compound; symmetry; system; method; remark; result
InAl3As2P2; P3m1, trigonal; -1.5% strain applied along the [11-20] axis; DFT-PBEsol; -; V/N 22.7 A^3/atom
C4H6N4O3S2; P-1; -; r2SCAN+D3(BJ); doubtful; mh* (harmonic average over directions) 6.058 m_0
MnFeB8; P2/m; -; HSEsol; -; theoretical band gap 0.00 eV
Sc2Ti2BiSb; Cmcm, orthorhombic; -; MACE-MPA-0 (machine-learned potential); -; "polycrystalline transverse sound velocity 2.457 km s⁻¹; Debye temperature derived from elastic moduli 292.9 K"